r2SCAN meta-GGA gives tetragonal DyAgIn2 (I4/mmm) an electron–phonon coupling constant times mean square phonon energy in r2SCAN of 38 meV² and a logarithmic average phonon frequency ω_log in r2SCAN of 9.4 meV.
r2SCAN meta-GGA gives γ-TiCu an electron–phonon coupling constant times mean square phonon energy in r2SCAN of 183 meV² and a logarithmic average phonon frequency ω_log in r2SCAN of 20.0 meV.
r2SCAN meta-GGA predicts that Tm2Ni2In (P4/mbm) has an electron–phonon coupling constant times mean square phonon energy in r2SCAN of 67 meV² and a logarithmic average phonon frequency ω_log in r2SCAN of 12.3 meV.
r2SCAN meta-GGA gives orthorhombic La2Pt4Cu3 (Cmce) an electron–phonon coupling constant times mean square phonon energy in r2SCAN of 46 meV² and a logarithmic average phonon frequency ω_log in r2SCAN of 9.4 meV.
r2SCAN meta-GGA predicts that monoclinic Ti2V2C3 (C2/m) has an electron–phonon coupling constant times mean square phonon energy in r2SCAN of 675 meV² and a logarithmic average phonon frequency ω_log in r2SCAN of 41.0 meV.
r2SCAN meta-GGA predicts that rock-salt HfC (Fm-3m) has an electron–phonon coupling constant times mean square phonon energy in r2SCAN of 507 meV² and a logarithmic average phonon frequency ω_log in r2SCAN of 38.5 meV.
r2SCAN meta-GGA predicts that Rh4ZnSi2 (P4/mmm) has an electron–phonon coupling constant times mean square phonon energy in r2SCAN of 106 meV² and a logarithmic average phonon frequency ω_log in r2SCAN of 19.2 meV.
r2SCAN meta-GGA gives hexagonal InTi4N3 (P63/mmc) an electron–phonon coupling constant times mean square phonon energy in r2SCAN of 306 meV², a logarithmic average phonon frequency ω_log in r2SCAN of 32.7 meV and a pair-breaking current density in the absence of defects of 0.00 MA/cm².
r2SCAN meta-GGA gives orthorhombic Sc4Ga3Sn (Imm2) an electron–phonon coupling constant times mean square phonon energy in r2SCAN of 124 meV² and a logarithmic average phonon frequency ω_log in r2SCAN of 17.6 meV.
r2SCAN meta-GGA predicts that LaNiCuGe2 (P4/nmm) has an electron–phonon coupling constant times mean square phonon energy in r2SCAN of 101 meV² and a logarithmic average phonon frequency ω_log in r2SCAN of 15.3 meV.
r2SCAN meta-GGA predicts that orthorhombic La4P3Br (Cmmm) has an electron–phonon coupling constant times mean square phonon energy in r2SCAN of 96 meV² and a logarithmic average phonon frequency ω_log in r2SCAN of 16.1 meV.
r2SCAN meta-GGA gives orthorhombic Ti4BN2 (Cmcm) an electron–phonon coupling constant times mean square phonon energy in r2SCAN of 605 meV² and a logarithmic average phonon frequency ω_log in r2SCAN of 35.3 meV.
r2SCAN meta-GGA predicts that tetragonal ZrW7 (P4/mmm) has an electron–phonon coupling constant times mean square phonon energy in r2SCAN of 93 meV² and a logarithmic average phonon frequency ω_log in r2SCAN of 18.5 meV.